Calculated properties

Calculations on R-3c Al₂O₃(0001) covered by R-3m KPrTe₂(0001) with r²SCAN+rVV10 yield a work of separation of 0.830 J/m², a shortest distance across of 2.45 Å and an interface dipole of -2.09 eV. With DFT (r2SCAN), we obtain for monoclinic BYF [C2/m] a calculated least direct gap of 8.08 eV. With r²SCAN+rVV10 with HSE06 band edges, we obtain for a film of F-43m GaN(110) on Pnma MoO₃(100) a valence offset (film less substrate) of 2.11 eV and a conduction offset (film less substrate) of 1.91 eV. With r²SCAN+rVV10, we obtain for Ag(001) on ZrO2(210) (polar orthorhombic hafnia structure) a spacing of 2.00 Å. With r²SCAN+rVV10 with HSE06 band edges, we obtain for a film of R-3m Sb₂Te₃(0001) on R-3m NaRhO₂(10-14) a valence offset (film less substrate) of 0.751 eV and a conduction offset (film less substrate) of -2.29 eV. With r²SCAN+rVV10, we obtain for Pm-3m ScPd₃(100) covered by P-3m1 Ti₂O(01-11) a work of separation of 3.51 J/m², a shortest distance across of 2.44 Å and a contact potential of -1.22 eV. Calculations on Immm K2PtS2(001) on C2/c MgGeO3(110) with r²SCAN+rVV10 yield a work of separation of 0.385 J/m², a shortest distance across of 2.70 Å and an interface dipole of -1.74 eV. Calculations on Au(001)/LiTaO₃(11−20) with r²SCAN+rVV10 yield a spacing of 2.01 Å.